Computed values

We ran r²SCAN+rVV10 on hexagonal Bi2 Pd1 Sn3 Sr3 in #189 and found that its NN Pd–Sn separation is 2.91 Å, its NN Sr–Pd separation is 3.21 Å and its NN Sn–Bi separation is 3.31 Å. We ran r²SCAN+rVV10 on monoclinic H5 N7 in #14 and found that its electron effective mass is 2.60 m_e. We ran r2SCAN on orthorhombic Al3 Ba1 Co2 in #63 and found that its average QTAIM charge of Ba is 1.04 e, its average QTAIM charge of Co is -1.89 e and its average QTAIM charge of Al is 0.92 e. When Y7ScO12 in C2/c is calculated with GW (G0W0 from r²SCAN), the calculated minimum vertical gap between the valence and conduction bands is 6.11 eV, the QP renormalization factor Z_VBM is 0.77, the Z(CBM) is 0.84, the calculated E_g^SOC is 6.10 eV and the calculated lowest direct bandgap including spin-orbit interaction is 6.10 eV. We ran r2SCAN on the 119Sn Mössbauer parameters of tetragonal Rh4 Sb3 Sn1 Sr2 in #115 and found that its tin isomer shift referenced to SnO₂ or CaSnO₃ is 1.74 mm/s, its tin quadrupole splitting Δ is 1.18 mm/s, its principal EFG component V_zz at the Sn site is -14.2 ×10²¹ V/m² and its electric field gradient asymmetry η at the tin nucleus is 0.00. When monoclinic Au1 Pd8 Sc2 in #12 is calculated with r2SCAN, the plasma energy is 4.22 eV, the r.m.s. Fermi speed is 5.56 ×10⁵ m/s, the ρ_0λ product is 16.5 ×10⁻¹⁶ Ω m², the ω_p,min is 3.87 eV, the highest plasma frequency ω_p in any direction is 4.76 eV and the resistivity × MFP along the best axis is 13.3 ×10⁻¹⁶ Ω m². When tetragonal Li2 N1 P1 Pu1 in #140 is calculated with r2SCAN, the average QTAIM charge of Li is 0.87 e, the average QTAIM charge of Pu is 1.74 e, the average QTAIM charge of P is -1.80 e and the average QTAIM charge of N is -1.67 e. When monoclinic Ag1 F6 Mg1 Na2 in #14 is calculated with r²SCAN shifted to the HSE06 gap, the direct absorption onset at α = 1 μm⁻¹ is 3.16 eV, the calculated E_onset − E_g is 0.01 eV, the direct absorption onset at α = 10 μm⁻¹ is 4.47 eV, the absorption coefficient at 589 nm from direct transitions is 0.00 per μm and the ideal solar cell efficiency for a 0.5 μm thick absorber with direct absorption only is 1.2 %. When cubic Cu1 Mg1 Sn1 in #216 is calculated with r2SCAN, the G is 39.3 GPa, the Young's modulus is 100 GPa, the lateral contraction ratio ν is 0.27, the D_calc is 5.82 g/cc, the bulk modulus −V(∂P/∂V) is 73.5 GPa and the A_U is 0.01. We ran r2SCAN on rhombohedral Ca1 La2 O6 Zr1 in #148 and found that its mean atoms-in-molecules (AIM) basin volume for Ca is 11.2 Å3, its mean atoms-in-molecules (AIM) basin volume for La is 19.6 Å3, its mean atoms-in-molecules (AIM) basin volume for Zr is 9.8 Å3 and its mean atoms-in-molecules (AIM) basin volume for O is 14.7 Å3. When orthorhombic Al2 O5 Ra2 in #46 is calculated with r2SCAN, the effective electron mass in the a direction is 0.29 m_e, the electron effective mass along b is 0.42 m_e and the electron effective mass m_e* along the c direction is 0.43 m_e. We ran r2SCAN on orthorhombic Ba2 O5 Re1 in #62 and found that its mean local plus induced spin moment per Re atom is 0.70 μB. When tetragonal Sb5 Sn1 Y8 in #82 is calculated with r²SCAN+rVV10, the site-projected magnetic moment of Sn is -0.07 μB. When hexagonal Ga2 Ir1 Zr6 in #189 is calculated with r2SCAN, the average QTAIM charge of Zr is 0.99 e, the average QTAIM charge of Ir is -2.59 e and the average QTAIM charge of Ga is -1.68 e. When rhombohedral Hg1 O6 Se2 Tl2 in #166 is calculated with r2SCAN, the modulus of the oxygen nuclear quadrupole coupling e²Qq/h is 7.96 MHz and the highest-frequency O NQR line is 2.35 MHz. We ran r²SCAN+rVV10 on orthorhombic Se5 Sn1 Sr2 Te1 in #36 and found that its average QTAIM charge of Sr is 1.55 e, its average QTAIM charge of Sn is 1.06 e, its average QTAIM charge of Te is 0.51 e and its average QTAIM charge of Se is -0.93 e. We ran r²SCAN+rVV10 on monoclinic C₁₈H₁₀Br₂N₂O₄ in #14 and found that its NN H–O separation is 1.02 Å, its NN C–H separation is 1.08 Å, its NN C–O separation is 1.23 Å, its NN C–N separation is 1.34 Å, its NN C–C separation is 1.36 Å and its NN C–Br separation is 1.88 Å. We ran r²SCAN+rVV10 on monoclinic La1 P2 Rb3 S8 in #4 and found that its E_form is -1.3 eV/atom. When monoclinic S6 Sc1 Ta2 in #12 is calculated with r²SCAN+rVV10, the CIELAB lightness L* is 67, the a* value is -3, the CIELAB b* (+ yellow, − blue) is 3 and the CIE 1976 a,b chroma is 5. We ran r2SCAN on trigonal Cr2 H9 Na3 in #164 and found that its calculated energy gap is 3.4 eV. We ran r²SCAN+rVV10 on rhombohedral Cl6 Na2 Rh1 Tl1 in #146 and found that its hole eff. mass (ab plane) is 2.9 m_e and its c-axis hole effective mass is 2.6 m_e. We ran r²SCAN+rVV10 on tetragonal Br2 O2 Sm1 Y1 in #99 and found that its splitting of the top two valence bands is 0.05 eV. We ran r2SCAN on tetragonal Cu2 V1 Zn3 in #123 and found that its imaginary dielectric function ε_2 (interband only) at 0.5 eV is 58, its imaginary dielectric function ε_2 (interband only) at 0.75 eV is 40, its imaginary dielectric function ε_2 (interband only) at 1 eV is 34, its imaginary dielectric function ε_2 (interband only) at 1.25 eV is 32, its imaginary dielectric function ε_2 (interband only) at 1.5 eV is 34 and its imaginary dielectric function ε_2 (interband only) at 2 eV is 25. When Sr2InAlTe5 in Cmc21 is calculated with r²SCAN+rVV10, the E_form is -1.1 eV/atom. When hexagonal O1 Sr1 in #194 is calculated with r²SCAN shifted to the HSE06 gap, the long-wavelength limit of the optical refractive index n_∞ is 1.75, the ε_∞ is 3.07, the index of refraction n for 589 nm light is 1.79, the optical anisotropy Δn in the long-wavelength limit is 0.033, the optical birefringence at 589 nm is 0.037 and the Abbe number (ν_d) is 31. Experiment gives O1 Sr1 (Fm-3m) a refractive index of 1.802 (long-wavelength limit, n infinity) and an electronic permittivity of 3.31 (square of refractive index). When orthorhombic Al4 Mn1 Sr1 in #51 is calculated with r2SCAN, the mean atoms-in-molecules (AIM) basin volume for Sr is 19.5 Å3, the mean atoms-in-molecules (AIM) basin volume for Mn is 27.6 Å3 and the mean atoms-in-molecules (AIM) basin volume for Al is 17.9 Å3. We ran r2SCAN on delafossite CuTaN₂ in #166 and found that its m_e* (DOS) is 1.5 m_e, its electron effective density of states (Nc) at room temperature is 4.6e+19 cm^-3, its splitting between the lowest and second-lowest conduction bands is 2.44 eV, its effective mass (holes) is 0.40 m_e, its m_dh* is 0.63 m_e and its effective density of states at the valence band edge at room temperature is 1.3e+19 cm^-3. When monoclinic Cu5 La4 Pd2 in #10 is calculated with r2SCAN, the electronic density of states at the Fermi level N(E_F) is 0.63 per eV per atom. We ran r2SCAN on tetragonal Ni2 Ru1 V1 in #123 and found that its NN Ni–Ni separation is 2.49 Å and its NN V–Ru separation is 2.49 Å. When orthorhombic Cu1 Rb1 S4 Y2 in #63 is calculated with HSE06, the calculated energy gap is 2.0 eV. When CaIrF6 in R-3 is calculated with HSE06, the calculated minimum vertical gap between the valence and conduction bands is 2.20 eV. We ran r²SCAN+rVV10 on monoclinic H1 O2 Tl3 in #12 and found that its number of electrons in occupied 1s states per H atom is 0.3 and its occupied H 1s band centre relative to the VBM is -6.54 eV.